First-principles data

r2SCAN+rVV10 run on •Ga≡N3 defect near the interface of SiO₂ on polar-face Al₀.₂₅Ga₀.₇₅N, 0.6 Å into the Al0.25Ga0.75N from interface 1, the metal face, (0001), of Al0.25Ga0.75N against SiO2, total charge 0, reaction: among the atoms of Ga-H + HCl, a step that breaks Ga-O, Ga-H and Cl-H and forms Al-Cl and H-H (remark: one path at one site in one model; a more direct path may be much lower; an end point may not be fully relaxed; may include a change elsewhere in the stack; the climb out of an intermediate well exceeds this barrier; more than one step, with one saddle converged; not checked against measurements) finished: forward barrier = 0.14 eV
LAK ΔSCF on r2SCAN geometries run on amorphous 1:1:4 indium-gallium-zinc oxide, O atom (neighbours Ga at 1.85 Å (which has 4 O), Zn at 1.91 Å (4 O), In at 2.11 Å (5 O)), defect-free, quenched sample 5 (remark: not checked against measurements; a learned potential made the glass) finished: core-level O 1s binding-energy shift (relative to its element's mean in the defect-free film) = -0.41 eV
r²SCAN run on TiAl [P4/mmm], L10 structure finished: Bader charge of Ti (on the site beside 4 Ti and 8 Al) = 0.73 e, Bader charge of Al (on the site beside 4 Al and 8 Ti) = -0.73 e
HSE06+D3(BJ) run on interstitial hydrogen near the interface of hexagonal BN on single-layer WSe₂, 0.5 Å into the monolayer WSe2 from interface 2, bonded to 1 N at charge +1, bonded to 1 B at charge -1 (remark: one site in one model; a metastable level; includes a wider rearrangement of the stack; not converged with the cell's size; this method missed its lab check) finished: transition level above valence band of monolayer WSe2 (+1/0) = 1.58 eV, transition level below conduction band of monolayer WSe2 (+1/0) = 0.17 eV, transition level above valence band of h-BN (+1/0) = 3.08 eV, transition level below conduction band of h-BN (+1/0) = 2.44 eV, transition level above valence band of monolayer WSe2 (0/-1) = 0.98 eV, transition level below conduction band of monolayer WSe2 (0/-1) = 0.77 eV
RPBE ΔSCF on r2SCAN+rVV10 geometries run on bare Cu(111), Si atom (in SiH2; bonded to 2 H, and to 3 Cu of the surface) of the adsorbed product of the step SiH2Cl* → SiH2* + Cl* (earlier: SiH2Cl2 dissociates at its bond to Cl), coverage 1.14 per nm² (remark: its lab check passed, but had no case like this; the product may have lower forms) finished: core-level Si 2p3/2 binding energy (from the Fermi level, calibrated to one measured line) = 99.16 eV
PBEsol ΔSCF on r2SCAN geometries run on c-In₂O₃, defect pair of zinc substituting for indium and zinc substituting for indium, charge 0, on the In site with 6 O at 2.13 to 2.23 Å, atom: O with 1 O at 1.52 Å, 1 Zn at 2.06 Å and 2 In at 2.43 to 2.45 Å, 2.1 Å from the defect (remark: such values missed their lab check; less sure, as charge may have moved towards the hole) finished: core-level O 1s binding-energy shift (relative to the perfect crystal) = 1.88 eV
ωB97M-V/SMD//B3LYP-D4 run on Si–N bond scission by NH₄⁺/HF₂⁻ in water for the Si(NH₂)₂(OH)-NH₂ cluster model of silicon nitride, 3 further explicit waters, etchant at 1 mol/L, its parts already together, associative path (remark: this method missed its lab check) finished: electronic energy of the reactant complex relative to the separated reactants = -69.0 kJ/mol, electronic energy of the first transition state relative to the separated reactants (Si-F forms) = -49.2 kJ/mol, electronic energy of the intermediate relative to the separated reactants (adduct) = -112.9 kJ/mol, electronic energy of the second transition state relative to the separated reactants (Si-N breaks) = -86.0 kJ/mol, electronic energy of the product complex relative to the separated reactants = -175.8 kJ/mol
r²SCAN run on amorphous In-Ga mixed oxide with a molar In-to-Ga ratio of 1:2, Ga atom (bonded to 4 O; 3.91 Å from the defect) at an O vacancy holding one H (charge +1; as H on metal; the missing O was bonded to 1 In and 2 Ga; nearest metals Ga at 1.9 Å, In at 2.2 Å, Ga at 2.3 Å, Ga at 3.1 Å and Ga at 3.7 Å) (remark: such values missed their lab check; a learned potential made the glass) finished: quadrupole coupling C_Q of ⁷¹Ga = 10.1 MHz, field-gradient asymmetry η = 0.31
r2SCAN+rVV10 run on bare β-Ga₂O₃ (010) surface, surface O atom (bonded to Ga, and to Mo of the adsorbate; 0.2 Å above the adsorbate-free surface's top heavy atom) beside intact adsorbed MoO2Cl2, coverage 0.73 per nm² (remark: the surface is metastable, as it has a lower form; at best metastable, as a reacted form is lower) finished: bond length O-Ga = 1.85 Å, bond length O-Mo (to the adsorbate) = 1.88 Å
r2SCAN ΔSCF on r2SCAN+rVV10 geometries run on hydroxylated hexagonal La₂O₃(0001) surface at a coverage of 10.0 OH nm⁻², surface O atom (bonded to 5 La; 3.3 Å below the adsorbate-free surface's top heavy atom) beside reacted HCOOH (split into CHO2 (on La) and H (on O)), coverage 0.83 per nm² (remark: its lab check passed, but had no case like this; one of several forms of this termination; the surface is metastable, as it has a lower form; the substrate's O line converged slowly; other products may be lower) finished: initial-state part of the O 1s shift (relative to the substrate's own line) = -0.11 eV
optB86b-vdW on r2SCAN geometries run on RuSi [Pm3̄m], Nb solute, rich limits set by the pure elements or spontaneous vacancies, ignoring other compounds (remark: not checked against measurements; this route is in doubt) finished: equilibrium activation energy of diffusion as an interstitial, from its most stable site (Ru-rich) = 8.32 eV, equilibrium activation energy of diffusion as an interstitial, from its most stable site (Si-rich) = 8.66 eV
PBEsol on HSE06 geometries run on wurtzite ZnO [P63mc], K on Zn's site, charge 0, spin 1/2, about Cs symmetry, nucleus: Zn with 4 O at 1.95 to 1.98 Å, 4.67 Å from the atom with the most spin, mean of 2 alike (remark: another electronic state than HSE06's; the isotropic part lacks core polarization) finished: isotropic ⁶⁷Zn hyperfine coupling a = -3.12 MHz, axial ⁶⁷Zn hyperfine coupling b (A∥ = a + 2b) = 0.50 MHz
PBEsol on r2SCAN geometries run on Ru2Al3 [I4/mmm], Sc migration by the vacancy mechanism, on Al's site, paired with a vacancy of Al, rich limits set by the pure elements or spontaneous vacancies, ignoring other compounds (remark: the same calculation in r2SCAN missed its lab check; an upper bound; diffusion in real samples may be far faster) finished: activation energy of diffusion with equilibrium vacancies (Ru-rich) = 3.11 eV, activation energy of diffusion with equilibrium vacancies (Al-rich) = 4.23 eV
r²SCAN run on amorphous Ga-Zn oxide (Ga:Zn = 5:1), Ga atom (bonded to 5 O; 3.61 Å from the defect) at an O vacancy (charge +2; the missing O was bonded to 2 Ga and 2 Zn; nearest metals Ga at 2.2 Å, Ga at 2.4 Å, Zn at 2.5 Å, Zn at 2.8 Å and Ga at 3.4 Å) (remark: not checked against measurements; a learned potential made the glass; without the cell's charged background, about 0.2 eV higher per unit of positive charge; with the core hole its sign may differ) finished: initial-state Ga 1s binding-energy shift (relative to its element's mean in the defect-free film) = -0.31 eV, initial-state Ga 1s binding-energy shift (relative to the same atom without the defect) = -0.14 eV
harmonic transition-state theory on RPBE//rev-vdW-DF2 run on reaction Al(CH3CH(CH2)CH3)3* → Al(CH3CH(CH2)CH3)2* + CH3CH(CH2)CH3* on Al-terminated θ-CuAl2(001) precovered with 1.6 dmap per nm², 1.83 nm² cell, dmap: 1-dimethylamino-2-propoxide (remark: the surface itself rearranges; the layer rearranges into a higher form than its reference, and a lower one may exist; may be too fast, as any rise to the separated fragments isn't counted) finished: log10 of the reaction probability per collision from the gas (300 °C, if the layer doesn't block it) = -26.1
r2SCAN-D4//ωB97X-D3(BJ) run on bimolecular gas-phase exchange MoO₂F₂ + SiCl₄ → MoO₂ClF + SiCl₃F (remark: not checked against measurements) finished: activation enthalpy at 298 K (from separated reactants, singlet path) = 61.3 kJ/mol
RPBE on r2SCAN geometries run on Nb₂N [P3̄1m], bismuth substituting for niobium, rich limits set by the pure elements or spontaneous vacancies, ignoring other compounds (remark: not checked against measurements) finished: solution energy (Nb-rich, Bi from bulk Bi) = 4.66 eV, solution energy (N-rich, Bi from bulk Bi) = 3.45 eV
B3LYP-D4/C-PCM run on the aqueous cleavage of the Ge-Si bond of GeH(OH)2-SiH3 (a cluster model of SiGe) by OH⁻ with N(CH3)4⁺, 3 further explicit waters, etchant at 1 mol/L, its parts already together, associative path (remark: this method missed its lab check; ωB97M-V's barriers for Ge and SiGe are far above those from measured etch rates) finished: Gibbs energy rise at 25 °C (between the two points that set ωB97M-V's barrier) = 77.8 kJ/mol
harmonic transition-state theory on RPBE//rev-vdW-DF2 run on elementary step CH₃* → CH₂* + H* on D0₂₃-type ZrAl₃(110) with Al termination finished: log10 of the forward rate constant in s⁻¹ (200 °C) = -1.8, log10 of the forward rate constant in s⁻¹ (300 °C) = 0.6, log10 of the forward rate constant in s⁻¹ (400 °C) = 2.3, log10 of the backward rate constant in s⁻¹ (300 °C, per site at unit coverages) = 0.4
r2SCAN molecular dynamics run on MoS₂ monolayer, one impact of a neutral 25 eV F atom, incident along the normal, on a line that passes 1.44 Å from S at the top and 1.89 Å from S at the top, slab at 0 K, depths below the host's highest atom, negative above it (remark: one trajectory, not a mean) finished: gain in potential energy (at 25.6 fs) = 5.25 eV, gain in potential energy (at 34.8 fs) = 4.85 eV, gain in potential energy (at 45.3 fs) = 7.10 eV, gain in potential energy (at 60.6 fs) = 6.51 eV, gain in potential energy (at 70.8 fs) = 7.27 eV, gain in potential energy (at 112.2 fs) = 4.83 eV
HSE run on MgO [Fm-3m], F on O's site next to Li on Mg's site, in its lowest form at each charge (remark: not checked against measurements) finished: lowest principal value of the elastic dipole (positive if it expands the crystal) (charge 0) = -0.3 eV, middle principal value of the elastic dipole (positive if it expands the crystal) (charge 0) = 0.5 eV, highest principal value of the elastic dipole (positive if it expands the crystal) (charge 0) = 0.5 eV
optB86b-vdW run on ZrSSe stacked AbC BaC on a SnS₂ layer, its Se side down and S side up (Se-Zr-S), sites lettered from the bottom, anions in capitals, strained to a common lattice (remark: not checked against measurements) finished: valence band maximum relative to the vacuum above = -5.937 eV, conduction band minimum relative to the vacuum above = -5.464 eV
transition-state theory on r2SCAN+rVV10 run on organosilicate glass (SiCOH) with CH2 as a quarter of its bridges (modelled as Si32C16O48H32), reaction Si-O + H2S → Si-SH + H-O of one molecule with one Si-O bond, at one 1.62 Å bond picked for a low product, with the attacked Si bonded to 4 O, and the leaving O to 2 Si at an angle of 131° to the bond (remark: not checked against measurements; the glass is a bond-switching model; no tunnelling or back reaction) finished: log10 of the prefactor in s⁻¹ (including the zero-point term, 900 °C) = 11.2
RPBE//rev-vdW-DF2 run on CH3OH adsorbed on Mo(110) precovered with 2.3 acac per nm², 1.75 nm² cell, acac: acetylacetonate (remark: the same calculation in rev-vdW-DF2 missed its lab check on clean surfaces; the layer has a lower arrangement that the search missed) finished: adsorption energy (negative if bound) = 0.08 eV
rev-vdW-DF2 run on single Ir adatom on Ir(111) with N preadsorbed at 5.8 × 10¹⁴ atoms/cm², 1.03 nm² cell finished: shortest bond from adsorbate Ir to surface Ir = 2.56 Å
r2SCAN+rVV10 run on Ge(100)-(2×1), with one H on each dimer atom, band of the C-H stretch of CH2 bonded to C and N (the lower in wavenumber of 2 such; one mode per cell) at the reacting site after the step Ge-H* + Hf(NEtMe)4 → Ge-NEtMe* + HfH(NEtMe)3, 1.3 nm² cell (remark: not checked against measurements; the product may have lower forms) finished: infrared intensity (per cell, field normal to the surface) = 1.2 km/mol
LAK on r2SCAN geometries run on low-density a-InGaZnO₄ (ρ = 5.53 g/cm³), O atom (bonded to 1 In, 2 Ga and 1 Zn; 3.01 Å from the defect) at interstitial H (charge -1; as H on metal; nearest metals Ga at 1.5 Å, Ga at 2.7 Å, Ga at 2.8 Å, Ga at 3.2 Å and Zn at 3.3 Å) (remark: such values missed their lab check; a learned potential made the glass; usually not the lowest form at this charge; includes a lasting rearrangement of the glass) finished: quadrupole coupling C_Q of ¹⁷O = 2.05 MHz
harmonic transition-state theory on r2SCAN+rVV10//rev-vdW-DF2 run on reaction AlH(Cp)* → AlH* + (Cp)* on Al-terminated Ni2Al3(10-11) (remark: the same calculation in rev-vdW-DF2 missed its lab check on barriers) finished: log10 of the forward rate constant in s⁻¹ (200 °C) = 8.1, log10 of the forward rate constant in s⁻¹ (300 °C) = 8.9, log10 of the forward rate constant in s⁻¹ (400 °C) = 9.5, log10 of the backward rate constant in s⁻¹ (300 °C, per site at unit coverages) = 3.5
r²SCAN run on Ti₂AlN [P6₃/mmc], vacancy-mediated chromium diffusion, on Al's site, paired with a vacancy of Al (remark: this method missed its lab check) finished: activation energy of diffusion at a fixed vacancy concentration = 0.86 eV
rev-vdW-DF2 run on SiH3Cl adsorbed on Si-terminated TaSi2(10-12) precovered with 6.5 I per nm², 1.53 nm² cell (remark: this method missed its lab check on clean surfaces; the surface itself rearranges; an adsorbed state may be short-lived) finished: adsorption energy (negative if bound) = -0.26 eV
HSE06-D3(BJ)//r2SCAN+rVV10 run on H/Ge(001)-(2×1), reaction GaCH3(g) + H* → GaH(CH3)* (insertion in a surface bond) at a surface Sn atom next to Ge, 2.56 nm² cell (remark: not checked against measurements) finished: adsorption energy before reaction (negative if bound) = -0.59 eV, reaction energy (from the separated reactants to the product) = -1.68 eV
r²SCAN run on zinc blende GaP [F4̄3m], gallium on the phosphorus site, in its lowest form at each charge (remark: not checked against measurements) finished: isotropic principal value of the elastic dipole (positive if it expands the crystal) (charge -2, Fermi level at the valence band top) = 4.6 eV